According to r2SCAN meta-GGA, monoclinic Cd$_{3}$MgZn$_{2}$Se$_{5}$Te [Cm, monoclinic] (under +0.75% shear between [100] and [010]) has a mean electron mass of 0.12 m_e.
According to DFT-LDA, In3GaP4 [Amm2] (+2.25% biaxial strain in the (001) plane) (remark: doubtful: the gap is so narrow that the bands may be inverted) has a mean electron mass of 0.03 m_e.
According to DFT-LDA, monoclinic C$_{6}$H$_{9}$N$_{3}$S$_{2}$ [P2$_{1}$, monoclinic] (remark: doubtful) has a mean electron mass of 2.74 m_e.
At the LMBJ level, TlI-type SnS (+2% biaxial strain parallel to (010)) shows a mean electron mass of 0.27 m_e. As measured, unstrained SnS (Pnma) has an electron mass of 0.45 m_e (density-of-states, approximate).